{"compound": "oxygen interstitial close to the amorphous ZrO2/amorphous Al2O3 interface", "system": "z = 2.7 Å into a-ZrO2 (z = 0 at interface 1), bonding neighbors: q = +2, 1 Al + 1 O, and q = -2, 3 Al", "method": "HSE06 hybrid DFT", "remark": "one site in one model; a metastable level; includes a wider rearrangement of the stack; not converged with the cell's size; its depth differs with its charge; this method missed its lab check", "transition level above valence band of amorphous ZrO2 (-1/-2) [eV]": 1.40, "transition level below conduction band of amorphous ZrO2 (-1/-2) [eV]": 3.66, "transition level above valence band of amorphous Al2O3 (-1/-2) [eV]": 1.45, "transition level below conduction band of amorphous Al2O3 (-1/-2) [eV]": 3.99}
{"compound": "the reaction CO* → C* + O* on Si-terminated tetragonal WSi2(112) precovered with 14.5 Si per nm²", "system": "1.24 nm² cell", "method": "rev-vdW-DF2", "remark": "this method missed its lab check on clean surfaces' barriers; the surface itself rearranges; the search may have missed a lower arrangement of the layer", "activation barrier from the adsorbed reactant [eV]": 0.32, "energy of the transition state relative to the gas-phase reactant [eV]": -0.82, "energy of the transition state less that on the clean surface, both relative to the gas [eV]": -0.85}